hydroxyl-covered m-HfO2(-111) with terminal OH at 2.3/nm², bridging OH at 2.3/nm² and H2O at 2.3/nm², surface Hf atom (bonded to 6 O; 2.3 Å below the adsorbate-free surface's top heavy atom) beside intact adsorbed Hf(NEtMe)4, coverage 0.76 per nm²; PBEsol ΔSCF on r2SCAN+rVV10 geometries (remark: its lab check passed, but had no case like this; its calibration, in a metal, may not carry over; at best metastable, as a reacted form is lower; a bond of the surface opens; less sure for a transition metal in a compound); Hf 4f7/2 core ionization energy (relative to the vacuum level of the surface with no adsorbate, calibrated using one experimental peak): 20.54 eV